Calculated properties

HISS gives a-InGaZnO4 (cooled at 270 K/ps) with interstitial H (168-atom supercell, sample 5, E_F at the CBM, referenced to ½H2) (remark: a learned potential made the glass; the activation energy is too high, to judge by measurements; the highest saddle's energy is only estimated) a lowest formation energy plus long-range migration barrier (charge +1) of 0.40 eV.

rev-vdW-DF2 predicts that AlH2(acac)* on Ru(0001) (acac: acetylacetonate) (remark: this method missed its lab check) has an adsorption energy (negative if bound) of -3.45 eV and a formation energy (against Al(s), CH4(g), H2O(g) and H2(g)) of 0.78 eV.

PBEsol on HSE06 geometries gives an O interstitial in alpha-quartz SiO2 in P3_221, #154 (charge -1, spin 1/2, about C1 symmetry, nucleus: Si with 5 O at 1.65 to 1.82 Å, 1.82 Å from the atom with the most spin) (remark: the isotropic part lacks core polarization) an isotropic ²⁹Si hyperfine coupling a of 36.3 MHz and an axial ²⁹Si hyperfine coupling b (A∥ = a + 2b) of -1.69 MHz.

r2SCAN meta-GGA gives the four-layer ABAB-stacked (hexagonal) inclusion on (111) in Si in Fd-3m, #227 (for the two interfaces together) (remark: not checked against measurements) a fault energy of 122 mJ/m² and a fault energy before relaxation of 130 mJ/m².

HSE06 hybrid DFT predicts that a pair made of interstitial H and Hf-site Al in monoclinic HfO2 (μ_tot(q = -1) = 1 μB, μ_tot(q = -2) = 0 μB, q = -2 in a metastable atomic configuration) (remark: one charge is never the lowest (negative U); a lower electronic state was found; one charge would lose its carrier to a band; depends on the cell's size; such values missed their lab check) has a relaxation energy (charge -1, from the geometry of charge -2) of 0.83 eV, a Huang Rhys factor (charge -1, from the geometry of charge -2) of 25, an effective phonon energy (charge -1, along the -1/-2 configuration coordinate) of 26 meV, a relaxation energy (charge -2, from the geometry of charge -1) of 0.56 eV, a Huang Rhys factor (charge -2, from the geometry of charge -1) of 14 and an effective phonon energy (charge -2, along the -1/-2 configuration coordinate) of 25 meV.

PBEsol ΔSCF on r2SCAN+rVV10 geometries predicts that a surface O atom (bonded to 3 Mo, and to Al of the adsorbate; 0.2 Å above the adsorbate-free surface's top heavy atom) beside intact adsorbed AlCl3 on Mo(110)-(2×1) with 0.5 ML of O in threefold hollow sites (θ = 0.89 nm⁻²) (remark: its lab check passed, but had no case like this; at best metastable, as a reacted form is lower) has a core-level O 1s binding energy (from the Fermi level, calibrated to one measured line) of 531.29 eV.

DD-RSH-CAM gives Hf-site La in ordered Hf0.5Zr0.5O2 in P-1, #2 (ordered alloy) a distance from the La atom to its nearest neighbour, O (charge +1) of 2.24 Å, a displacement of the La atom from the lattice site (charge +1) of 0.22 Å, a distance from the La atom to its nearest neighbour, O (charge -1) of 2.24 Å and a displacement of the La atom from the lattice site (charge -1) of 0.12 Å.

r2SCAN meta-GGA predicts that Hf_i diffusion in monoclinic ZrO2 in P2_1/c, #14 (path: the lowest for long-range travel along one line, charge +4) (remark: a rival form or path lies close; not checked against measurements) has a lowest principal value of the saddle's elastic dipole less the ground state's orientation average (positive if it expands the crystal) of -5.9 eV, a middle principal value of the saddle's elastic dipole less the ground state's orientation average (positive if it expands the crystal) of 9.8 eV and a highest principal value of the saddle's elastic dipole less the ground state's orientation average (positive if it expands the crystal) of 18.9 eV.

r2SCAN+rVV10 predicts that a free-standing (10-10) film of 9 cation layers cut from α (corundum, R-3c) Al2O3 (indexed on a 4.8 × 4.8 × 13.0 Å cell, bare) (remark: the same calculation in HSE06 missed its lab check; the k-mesh can miss a band edge) has an ionisation energy (from the bulk band edge, mean of both faces) of 7.89 eV.

r2SCAN+rVV10 predicts that an inhibitor layer of methanethiol (bound by MeSH + NH2* → CH3S* + NH3) on amorphous Si3N4, surface groups: 4.3 NH2/nm² + 4.3 NH/nm² (surface cell area 1.16 nm²) (remark: this method missed its lab check on layers' densities and losses; one patch of a glass that a learned potential made; the slab has a lower form; this layer may not form) has a reaction energy per added molecule (from 0 to 0.9 per nm²) of -0.20 eV, a reaction energy per added molecule (from 0.9 to 1.7 per nm²) of -0.18 eV, a reaction energy per added molecule (from 1.7 to 2.6 per nm²) of -0.09 eV, a reaction energy per added molecule (from 2.6 to 3.4 per nm²) of 0.05 eV and a reaction energy per added molecule (from 3.4 to 4.3 per nm²) of 0.53 eV.

r2SCAN+rVV10 + transition-state theory with a kT/h prefactor gives a threefold-coordinated Ge atom with one dangling bond and three O neighbours, near the interface between GeO2 and Ge(001) (3.7 Å into the amorphous GeO2 from interface 2, total charge 0, reaction: Ge-H + H′2 → Ge-H′ + HH′) (remark: one path at one site in one model; the products have a lower arrangement; not checked against measurements) a log10 of the zero-point-corrected reverse rate per second (at 125 °C) of -22.7 and a log10 of the zero-point-corrected reverse rate per second (at 400 °C) of -7.9.